First-principles data

Calculations on N on O's site next to Si on Hf's site in monoclinic HfO2 (P21/c) (charge +2, spin 1/2, on the O site with 3 Hf at a mean 2.08 Å, about C1 symmetry, nucleus: Hf with 7 O at 2.03 to 2.28 Å, 4.37 Å from the atom with the most spin) with DFT-HSE06 (remark: the isotropic part lacks core polarization) yield a ¹⁷⁷Hf Fermi contact hyperfine interaction of 5.50 MHz and a dipolar ¹⁷⁷Hf hyperfine coupling constant T (A∥ = a_iso + 2T) of 0.59 MHz.